## tetragonal La<sub>6</sub>Ge<sub>3</sub>N<sub>2</sub> (I4/mmm)
DFT-r2SCAN results
average Bader volume per La atom: 24.0 Å3
average Bader volume per Ge atom: 41.0 Å3
average Bader volume per N atom: 16.5 Å3